Computed values

Q: What does DFT (PBEsol) give for ZrGa2Ge [P4/mmm]?
A: The ρ(300 K) is 29.4 uOhm cm.